DFT results

Compound  Space group  Case  Method  Remark  Result
BH2 on B/Rh(111) at an B precoverage of 23.8 atoms/nm²  -  1.01 nm² cell  r2SCAN+rVV10//rev-vdW-DF2  the same calculation in rev-vdW-DF2 missed its lab check on clean surfaces; the surface itself rearranges; the layer rearranges into a lower form than its reference; an adsorbed state may be short-lived; the layer has a lower arrangement that the search missed; the slab's lower magnetic state isn't used  E_form using BH3 gas and H2 gas as references -1.45 eV; weakening of adsorption relative to the clean surface (positive if weaker) 1.08 eV
ruthenium cluster (5 atoms) on SiO2 (α-cristobalite, (101) surface, 4.9 Si-CH3 per nm²)  -  lowest form found, unreacted with the surface  rev-vdW-DF2  the same calculation in r2SCAN+rVV10 missed its lab check; rests on an intact structure that is metastable against reacting with the surface  island binding energy per atom with respect to well-separated adatoms (> 0 if bound) 2.93 eV; energy required to detach a single atom from the cluster onto the bare surface as an isolated adatom 4.27 eV; splitting energy into 3-atom + 2-atom adsorbed clusters 6.02 eV
amorphous In-Zn oxide (In:Zn = 1:3)  -  Zn atom (bonded to 4 O; 2.54 Å from the defect) at interstitial H (charge -1; as a hydroxyl; nearest metals Zn at 2.3 Å, Zn at 2.4 Å, Zn at 2.5 Å, Zn at 2.7 Å and Zn at 2.9 Å)  LAK on r2SCAN geometries  such values missed their lab check; a learned potential made the glass; it may ionize in a larger cell; metals trap two of the electrons, and in HSE06 such forms are almost never as stable as charge +1; includes a lasting rearrangement of the glass  C_Q(⁶⁷Zn) -20.3 MHz
cubic Al (aluminum)  Fm-3m, no. 225  in uniaxial strain normal to (100), lateral lattice held  r2SCAN meta-GGA  past the first instability in r2SCAN  stored elastic energy at 24% elongation 232.9 meV/atom; stored elastic energy at 27% elongation 276.4 meV/atom; stored elastic energy at 30% elongation 320.6 meV/atom; stored elastic energy at 33% elongation 364.8 meV/atom; stored elastic energy at 36% elongation 408.2 meV/atom
polar orthorhombic ZrO2 (space group 29) with cation-site Gd at 6.25% and compensating O vacancies on 1.56% of the O sublattice  -  (001) film at 0% biaxial strain, one quasi-random Zr30Gd2O63 cell, single domain, axis 1 the long one and 3 along the polarization as counted from fluorite  DFT-LDA  not checked against measurements  elastic stiffness C44 72 GPa; elastic stiffness C55 78 GPa; elastic stiffness C66 112 GPa
ZrO2 in the tetragonal P42/nmc structure with Ca replacing 3.12% of the cations, charge-balanced by vacancies on 1.56% of the O sites  -  clamped to the polar phase's (001) plane at -3% biaxial strain, in its own lowest orientation, one quasi-random Zr31CaO63 cell  DFT-LDA  the same calculation in r2SCAN+rVV10 missed its lab check  energy difference from the polar Pca2_1 film, E − E_film(Pca2_1) -40.3 meV per formula unit
cubic Ir2P (diiridium phosphide)  Fm-3m, no. 225  -  r2SCAN + Boltzmann transport with electron-phonon scattering  this method missed its lab check; the lattice has imaginary phonons at 295 K in one or more functionals  phonon-limited electrical resistivity at 295 K 3.78 μΩ·cm; electron mean free path at 295 K, ρλ/ρph 24.3 nm
unsaturated bond on a Si atom bonded to three O atoms, close to the interface of SiO2 on Si(001)  -  3.1 Å into the amorphous SiO2 from interface 1, total charge 0, reaction: Si• + H2 → Si-H + H  r2SCAN+rVV10  one path at one site in one model; an end point may not be fully relaxed; the same calculation in HSE06 missed its lab check  Ea,fwd 0.46 eV
gaseous PbOF2  -  name: difluorooxolead  ωB97X-D3(BJ)  -  lead–oxygen distance 1.892 Å; center-to-ligand Pb-F separation 1.991 Å; angle F-Pb-F 93 deg; smallest F–Pb–O bond angle 133 deg; maximum F–Pb–O valence angle 134 deg
an extra Zn atom in densified amorphous SiO2  -  charge +2, Fermi level at mid-gap, mean over cells' lowest sites  DD-PBE0 on r2SCAN geometries  not checked against measurements; the glass is a bond-switching model  incorporation energy relative to an isolated Zn atom -0.05 eV
model 2 of the amorphous SiO2/amorphous InGaZnO4 heterostructure  -  In atom (bonded to 5 O at 2.06 to 2.25 Å; 2.7 Å from the defect's centre; 0.3 Å into the amorphous InGaZnO4 from the interface) at an O vacancy with added H (charge +3; 0.4 Å into the amorphous InGaZnO4 from the interface) in a stack  PBEsol ΔSCF on HSE06 geometries  atoms' shifts narrowly missed their lab check; one small model of the interface; includes a wider rearrangement of the stack; atoms move off their sites; the passivant doesn't stay bonded at the defect; a final state kept from drawing electrons into an empty level  indium 3d binding energy minus its average over the interior of the amorphous InGaZnO4 lacking the defect 1.41 eV; In 3d binding energy shift due to initial-state effects, relative to the line averaged over the interior of the amorphous InGaZnO4 before the defect is introduced 1.32 eV; total minus initial-state In 3d BE shift, both measured from the mean line inside the amorphous InGaZnO4 with the defect absent 0.09 eV
gaseous Si(O)H(OH)  -  name: hydrido(hydroxo)oxosilicon  ωB97M-V//ωB97X-D3(BJ)  -  O(2p) character of the hole left by vertical ionisation 89 %; H(1s) character of the hole left by vertical ionisation 5 %; Si(3p) character of the hole left by vertical ionisation 4 %; r_rms of the orbital vacated on vertical ionisation 1.2 Å
reaction CH2CHCH2* + O* → CH2CCH2* + OH* on the Ir(111) surface  -  -  RPBE//rev-vdW-DF2  -  activation barrier with respect to the separately adsorbed reactants 1.49 eV
amorphous In-Ga-Zn-O (In:Ga:Zn = 2:2:1)  -  O atom (neighbours Ga at 1.81 Å (which has 4 O), Zn at 1.91 Å (4 O), In at 2.11 Å (6 O)), defect-free, quenched sample 3, 1 eV broadening, energy scale calibrated to ZnO's measured peak  r2SCAN with a full core hole  not checked against measurements; a learned potential made the glass  O K-edge absorption cross section at the 1st of 3 peaks 1.02 Mb; O K-edge XAS intensity at the top of peak 2 of 3 (as a cross section) 0.82 Mb; O K-edge XANES intensity at the top of peak 3 of 3 (as a cross section) 0.59 Mb
single Cl adatom on uncoated TiN(100)  -  -  r2SCAN+rVV10  this method missed its lab check on barriers; the program warned about an electronic state  lowest-barrier direction's hop activation energy 0.340 eV
amorphous CoSi2 (a-CoSi2)  -  melt-quenched, atoms at rest  LDA + Kubo-Greenwood on PBEsol geometries  the same calculation in r2SCAN missed its lab check on glasses; the true value may be far higher, owing to localization; such Si-rich glasses come out far too low; not fully relaxed; a learned potential made the glass  residual dc resistivity 283 μΩ·cm
orthorhombic BaAu  Pnma, no. 62  r2SCAN structure, axes b < c < a  r2SCAN+SOC + Boltzmann transport with a constant mean free path  not checked against measurements  orbital magnetoresistance with the field perpendicular to the current (three-axis average, field × mean free path = 100 T nm) 2.6 %; orbital magnetoresistance with the field perpendicular to the current (three-axis average, field × mean free path = 1000 T nm) 87 %; ordinary (orbital) longitudinal magnetoresistance averaged over three axes at a field–mean-free-path product of 100 T nm 1.0 %; ordinary (orbital) longitudinal magnetoresistance averaged over three axes at a field–mean-free-path product of 1000 T nm 20 %
gas-phase reaction MoO2(iPr-amd)2 + H2 → MoO2H(iPr-amd) + HiPr-amd  -  iPr-amd: N,N'-diisopropylacetamidinato  ωB97M-V//PBE0-D3(BJ)  not checked against measurements  298 K reaction enthalpy 69.9 kJ mol⁻¹; G(products) − G(reactants) at 298 K and 1 bar 36 kJ mol⁻¹; G(products) − G(reactants) at 500 K and 1 bar 13 kJ mol⁻¹; G(products) − G(reactants) at 700 K and 1 bar -8 kJ mol⁻¹
splitting of chemisorbed SiH2Br2 into adsorbed SiHBr2 and a hydrogen adatom on Si-terminated C54-type TiSi2(111)  -  -  RPBE//rev-vdW-DF2  no saddle, as the path falls straight to the products; the reactant is unbound in this method, so this means little; the top lies below the separated reactants or products  barrier along the proposed path, relative to the adsorbed reactant -0.12 eV
bixbyite indium oxide  -  phosphorus atom occupying an oxygen lattice site, charge +1, atom: In with 4 O at 2.09 to 2.18 Å and 1 P at 2.34 Å, 2.3 Å from the defect  HSE06 ΔSCF on r2SCAN geometries  such values missed their lab check, which had only other elements  In 3d binding energy shift with respect to the corresponding site in the pristine bulk 0.30 eV; ΔEB(In 3d) relative to the perfect-crystal In site average 0.31 eV
low-density amorphous InGaZnO4 (5.24 g/cm³)  -  O atom (bonded to 1 In, 1 Ga and 2 Zn at 1.84 to 2.18 Å), defect-free, quenched sample 3  HSE06 on r2SCAN geometries  such values missed their lab check; a learned potential made the glass  ¹⁷O quadrupole coupling constant (C_Q) 3.06 MHz
hexagonal NbSi2 (niobium disilicide)  P6222, no. 180  nitrogen interstitial defect  RPBE  not checked against measurements  defect formation energy relative to the lowest-energy N site at the Nb-rich limit where a native defect becomes spontaneous 0.00 eV; defect formation energy relative to the lowest-energy N site at the Si-rich limit where a native defect becomes spontaneous 0.78 eV; ΔEf relative to the most stable N site (midpoint chemical potentials) 0.00 eV
unpassivated silicon (100) in the p(2×2) tilted-dimer structure  -  O atom (bonded to C, and to Si of the surface) of intact adsorbed HCOOH, coverage 0.85 per nm²  r2SCAN ΔSCF on r2SCAN+rVV10 geometries  at best metastable, as a reacted form is lower  BE(O 1s) relative to E_vac of the surface prior to adsorption (single-line experimental calibration) 535.95 eV
Hf impurity at the coincidence interface of (111)-oriented Cu and (0001)-oriented Ru  -  substituting on the most compressed Cu site, one solute atom per 0.72 nm², matched at 13:12 surface cells, rotated by 16.1°, Ru strained by -2.7% and -2.7%  r2SCAN meta-GGA  not checked against measurements; an idealized interface, with no sites tried inside the Ru  dopant or impurity segregation energy, bulk Cu substitutional site as zero (negative if trapped) -0.02 eV
alpha-alumina  R-3c, no. 167  vacancy on the aluminum sublattice, in its lowest form at each charge  DD-r2SCAN  the supercell may bias an open shell's anisotropy; not checked against measurements  lowest eigenvalue of the elastic dipole tensor in charge state -2, with the Fermi level at the VBM (positive for lattice expansion) 1.7 eV; elastic dipole P_mid (intermediate eigenvalue, positive for outward expansion of the crystal), charge -2, EF = VBM 11.7 eV; highest elastic dipole principal value for the defect with charge -2, Fermi level at the top of the valence band (expansion positive) 13.9 eV
Mo(110) surface reaction H* + AlCl* → HCl* + Al*  -  -  harmonic transition-state theory on r2SCAN+rVV10//rev-vdW-DF2  the same calculation in rev-vdW-DF2 missed its lab check on barriers; a lower path, on which other bonds change too, may exist; a much lower path may exist  log10 of the forward rate coefficient in s⁻¹ per surface site at 200 °C, for unit coverages of the reactants -21.6; log10 of the forward rate coefficient in s⁻¹ per surface site at 300 °C, for unit coverages of the reactants -15.2; log10 of the forward rate coefficient in s⁻¹ per surface site at 400 °C, for unit coverages of the reactants -10.7; log10 of the backward rate constant in site⁻¹ s⁻¹ at 300 °C and unit coverages 4.4
monoclinic HfO2  P21/c  N on O's site, on the 4e site with 3 Hf + 1 O neighbours at a mean 2.19 Å  r2SCAN meta-GGA  -  Bader charge of the N atom in charge state +5 0.38 e; Bader charge of the N atom in charge state +4 0.05 e; Bader charge of the N atom in charge state +2 -0.58 e; Bader charge of the N atom in charge state 0 -1.27 e; Bader charge of the N atom in charge state -1 -1.67 e
substitutional W on the Mo site next to Se vacancy in freestanding 2H-MoSe2 monolayer  -  -  rev-vdW-DF2  a lower bound, as the guest's own compounds aren't counted; not checked against measurements  formation energy at q = 0 under molybdenum-rich conditions with body-centered cubic tungsten as the W source 2.08 eV; formation energy at q = 0 under selenium-rich conditions with body-centered cubic tungsten as the W source 1.15 eV
amorphous Al2O3 on amorphous In3GaZn2O8  -  O atom (bonded to 1 H at 0.98 Å, 1 Zn at 1.95 Å and 1 In at 2.15 Å; bonded to the added H; 1.5 Å into the amorphous In3GaZn2O8 from the interface) at an O vacancy with added 2 H (charge +3; spin moment 1 μB; 1.9 Å into the amorphous In3GaZn2O8 from the interface) in a stack  r2SCAN ΔSCF on HSE06 geometries  atoms' shifts narrowly missed their lab check; one small model of the interface; the mean of any spin-split line; includes a wider rearrangement of the stack; the passivant doesn't stay bonded at the defect  oxygen 1s binding energy minus its average over the interior of the amorphous In3GaZn2O8 lacking the defect 1.85 eV
gas-phase reaction Mo(PF3)4 → Mo(PF3)3 + PF3  -  -  CCSD(T)//PBE0-D3(BJ)  -  bond dissociation enthalpy at 298 K 141.2 kJ mol⁻¹
gaseous C2F4⁻  -  doublet, anion of: tetrafluoroethylene  ωB97X-D3(BJ)  the ion is at best metastable  zero-point energy 0.482 eV; lowest normal-mode frequency (harmonic) 101 cm^-1; maximum harmonic vibrational wavenumber 1276 cm^-1
bare (110)-oriented tungsten surface  -  ordered monolayer of the thiol C11H22S (R-SH → RS* + ½ H2, R = undec-10-enyl), 3.54 molecules per nm², 1 per cell  optB88-vdW on rev-vdW-DF2 geometries  not checked against measurements  reaction energy per molecule relative to the uncoated surface and gas-phase molecules (negative = favorable) -3.57 eV